Calculated properties

According to HSE06, InDyI$_{3}$Br in P2$_{1}$/c (remark: 4f levels left out) has a theoretical E$_{g}$ of 3.2 eV.
According to r2SCAN, CuTaSi in Pnma has a mean atomic volume of 14 Å^3/atom.
At the r2SCAN+rVV10 level, Cs$_{2}$Ge$_{2}$O$_{3}$ in I2$_{1}$3 shows a crystal density of 4.91 g/cm^3, a formation energy ΔE$_{cp}$ relative to the most competing phases of 56 meV atom⁻¹ and a cohesive energy of 4.22 eV per atom.
At the r2SCAN level, NiPb$_{6}$TlSbSi$_{6}$O$_{21}$ in R$\bar{3}$ shows a mean atomic volume of 15 Å^3/atom.
According to HSE06, AlAuHgMgO$_{4}$ in P2/m has a theoretical direct band gap of 1.92 eV and a theoretical band-gap energy (incl. SOC) of 1.49 eV.
At the r2SCAN, from the Fermi surface level, MoW$_{3}$ in Fm$\bar{3}$m shows a mean intraband plasma frequency of 7.18 eV.
At the perturbation theory (r2SCAN) level, CuLuTe$_{2}$ in P3m1 (temperature: 900, bands: hse06, carriers: electrons, doping: 19) shows a high-frequency dielectric constant ε$_{∞}$ used in the AMSET calculation of 10.5.
According to r2SCAN, Ir$_{2}$BaB$_{2}$ in I4/mmm has a ΔH$_{f}$ of -0.6 eV per atom.
At the r2SCAN+rVV10 level, ZrSe2 in R-3m shows a crystal density of 5.23 g/cm^3, a formation energy ΔE$_{cp}$ relative to the most competing phases of 10 meV atom⁻¹ and a cohesive energy of 5.35 eV per atom. Experimentally, ZrSe2 (P-3m1) has a density of 5.47 g/cm³ and a cohesive energy of 5.09 eV per atom (heats of formation).
According to r2SCAN, averaged at 300 K, over all directions, ZnAg$_{2}$SiO$_{4}$ in I$\bar{4}$ has a mean hole effective mass m$_{h}$* of 3.17 m0.
According to HSE06 with spin-orbit coupling where it matters, at 300 K, As2Se3 in C2/m has a density of states effective mass of holes calculated with the HSE06 hybrid functional of 2.32 m0.
According to r2SCAN+rVV10, PbAl6P6Se2S24 in P1 has a ΔH$_{f}$ of -0.6 eV per atom.
At the r2SCAN+rVV10 level, Nb$_{2}$Li$_{6}$O$_{7}$ in P$\bar{1}$ shows a mean atomic volume of 10 Å^3/atom.
At the Boltzmann equation in PET-OMat, on a structure that the potential relaxed and DFT didn't level, Rh$_{2}$CuO$_{4}$ in Fd$\bar{3}$m (temperature: 300) shows a relative weight of the Wigner coherence term in κ$_{lat}$ at 300 K (BTE with an ML interatomic potential) of 3.25 %, a fraction of the scattering of heat-carrying phonons arising from four-phonon (4ph) processes at 300 K in a Boltzmann transport calculation with a machine learning interatomic potential (MLIP) of 9.6 %, a phonon MFP at 50% of cumulative κ$_{L}$ at 300 K from the Boltzmann transport equation with an MLIP of 47.5 nm, a lattice thermal conductivity along the a axis at 300 K from the Boltzmann transport equation with a machine learning interatomic potential of 11.32 W m-1 K-1, a κ$_{ph}$,b (300 K, MLIP + BTE) of 11.32 W m-1 K-1 and a κ$_{L}$ along c at 300 K (MLIP-BTE) of 11.32 W m-1 K-1.
At the HSE06 level, TaNaO$_{3}$ in R$\bar{3}$c shows a theoretical direct band gap of 4.18 eV, a crystal density of 7.07 g/cm^3 and a formation energy ΔE$_{cp}$ relative to the most competing phases of -49 meV atom⁻¹. Measurements on TaNaO3 (orthorhombic, Pnma) find a band gap of 4.1 eV (direct). Measurements on TaNaO3 (perovskite type, Pnma) find a density of 7.119 g/cm³ (X-ray cell volume).
At the HSE06 with independent particles level, AlZnSbTe in R3m (wavelength: 234) shows an optical absorption coefficient at 234 nm (HSE06 bands) of 145.88 per μm and an electronic dielectric constant ε$_{∞}$ (HSE06, IPA) of 8.19.
According to strained cells' stresses (r2SCAN), Cs2Cu7Nb3Te12 in Imm2 (temperature: 300, bands: hse06, carriers: electrons, doping: 19) has a longitudinal modulus C$_{L}$ as entered in AMSET of 32 GPa.
At the r2SCAN+rVV10 level, ZnCu$_{2}$S$_{6}$ in Pnnm shows a ΔH$_{f}$ of -0.3 eV per atom.
According to r2SCAN+U, MoLi$_{4}$O$_{5}$ in C2/c has a crystal density of 3.35 g/cm^3 and a formation energy ΔE$_{cp}$ relative to the most competing phases of -77 meV atom⁻¹.
According to LDA, Be$_{2}$Pd in Fd$\bar{3}$m has a bulk elastic modulus of 188 GPa.
According to r2SCAN+rVV10, the (010) face of Ga$_{2}$CuHf$_{10}$Sb$_{5}$ in Cm has a surface energy of 1.4 J/m².
According to r2SCAN+rVV10, scheelite-type YVO4 in I41/a has a mean refractive index change per unit pressure of 3.09 10⁻³ per GPa, a maximum stress-optic coefficient of 2.90 per TPa, a max. AOFM for longitudinal acoustic waves of 1.14 10⁻¹⁵ s³/kg and a Brillouin figure (n⁷p²/ρv)_max of 109 10⁻⁹ m² s/kg.
At the r2SCAN level, Ga2BiSb2 in Cmc21 shows a ΔH$_{f}$ of -0.1 eV per atom.
According to r2SCAN, TaKTe$_{3}$ in Pnma has an elastic shear modulus of 10 GPa and a Young's modulus of 26 GPa.
At the r2SCAN+DMFT at 600 K with a fixed double counting, paramagnetic, with an assumed rate for phonons level, Al$_{2}$CoFeMnB$_{2}$ in P2/m (double counting: fixed, bands: r2scan, kelvin: 600) shows an electrical resistivity at 600 K from dynamical mean-field theory of 181 μΩ cm.
According to HSE06 with spin-orbit coupling where it matters, over all directions, ZnGeF$_{6}$ in Fm$\bar{3}$m has an effective mass of electrons of 0.45 m0.
At the r2SCAN level, WThN$_{3}$ in Pm$\bar{3}$m shows a magnetic moment per atom of 0.0 μB per atom.
According to Boltzmann equation in PET-MAD, on a structure that the potential relaxed and DFT didn't, YGe4Si4O in R-3m (temperature: 300) has a relative weight of the Wigner coherence term in κ$_{lat}$ at 300 K (BTE with an ML interatomic potential) of 2.07 %, a fraction of the scattering of heat-carrying phonons arising from four-phonon (4ph) processes at 300 K in a Boltzmann transport calculation with a machine learning interatomic potential (MLIP) of 6.9 %, a phonon MFP at 50% of cumulative κ$_{L}$ at 300 K from the Boltzmann transport equation with an MLIP of 60.6 nm, a lattice thermal conductivity along the a axis at 300 K from the Boltzmann transport equation with a machine learning interatomic potential of 22.90 W m-1 K-1, a κ$_{ph}$,b (300 K, MLIP + BTE) of 22.90 W m-1 K-1 and a κ$_{L}$ along c at 300 K (MLIP-BTE) of 6.85 W m-1 K-1.
At the r2SCAN level, MoLu$_{2}$O$_{6}$ in P321 shows an elastic shear modulus of 51 GPa and a Young's modulus of 135 GPa.
According to r2SCAN+rVV10, SnLiB$_{6}$ in Cmce has a magnetic moment per atom of 0.0 μB per atom.
According to r2SCAN+U, WZr$_{2}$O$_{6}$ in P4$_{2}$/nmc has an elastic shear modulus of 121 GPa and a Young's modulus of 306 GPa.
At the r2SCAN level, Mg$_{3}$Rb$_{2}$Cs$_{2}$Br$_{4}$Cl$_{6}$ in Cmce shows a ΔH$_{f}$ of -2.1 eV per atom.